DFT results

| crystal | case | functional | remark | C 1s BE shift (reference: C attached to C and 3 H in SiH3(NiPr2) vapor) [eV] | initial-state C 1s CLS vs. C with 3 H and one C as nearest neighbors in SiH3(NiPr2) vapor [eV] | C 1s BE shift due to final-state effects (ref. C bound to 3 H and C in SiH3(NiPr2) vapour) [eV] |
|---|---|---|---|---|---|---|
| clean (0001) surface of β-Si3N4 | C atom (bonded to 3 H and C; 1.9 Å above the adsorbate-free surface's top heavy atom; one of 2 alike) of intact adsorbed SiH3(NiPr2), adsorbed at an areal density of 0.67/nm² | r²SCAN ΔSCF on r²SCAN+rVV10 geometries | not checked against measurements; the surface is metastable, as it has a lower form; at best metastable, as a reacted form is lower | 0.68 | 2.28 | -1.60 |